Crystal; Space group; System; Method; Remark; Change in the work function from the clean surface's [eV]
iridium; Fm-3m; Ag solute atom at the (111) surface, unreconstructed stepped (332) surface, 12.5 Å wide terraces, close-packed B steps with triangular microfacets, decorated with one Ag adatom every 8.1 Å along the edge; PBEsol; converged only to about 0.04 eV; -0.18
copper; Fm-3m; Pt solute atom at the (111) surface, vicinal (332) face without reconstruction, 11.7 Å terraces separated by close-packed B ledges (triangular microfacets), one Pt solute per 7.6 Å of ledge, replacing an outermost-layer Cu atom at the centre of the terrace; PBEsol; converged only to about 0.04 eV; 0.09
aluminum; Fm-3m; atomic H_ads on the (111) face, non-reconstructed (332) vicinal, 13.1 Å terraces separated by close-packed type-B steps with triangular microfacets, H at the step in 1-fold coordination with edge Al, H–H spacing 8.5 Å along the step; PBEsol; converged only to about 0.04 eV; 0.16